{"formula": "(101) surface of α-cristobalite SiO2 with a single-silanol density of 4.9 nm⁻²", "case": "etch step (*O)3SiF + H2O(g) + H2O(g) → (*O)2SiF(OH) + *OH + H2O(g) (H2O breaking the Si-O back bond, with a second H2O as the proton's relay), periodic slab with a lateral area of 1.63 nm²", "xc": "HSE06-D3(BJ)//r²SCAN+rVV10", "remark": "not checked against measurements", "co-adsorption energy of both molecules before reaction (negative if bound) [eV]": -1.13, "reaction energy (from the separated reactants to the separated products) [eV]": 0.36, "reaction energy (from the separated reactants to the separated products, at the best site found) [eV]": -0.07, "reaction energy (from the separated reactants to the adsorbed products, before desorption) [eV]": -0.05}